## amorphous InGaZnO4, In atom (with a share of the trapped electrons; neighbours O at 2.15, 2.29, 2.32 and 2.40 Å; nearest metal Zn at 2.73 Å; 2.06 Å from the defect) at an O vacancy (charge 0; the missing O was bonded to 2 In, 1 Ga and 1 Zn; nearest metals In at 2.1 Å, Zn at 2.2 Å, In at 2.3 Å, Ga at 2.4 Å and Zn at 3.3 Å)
LAK ΔSCF on r2SCAN geometries results
remark: not checked against measurements; a learned potential made the glass
In 3d chemical shift in binding energy, referenced to the average of all In sites in the defect-free film: -0.51 eV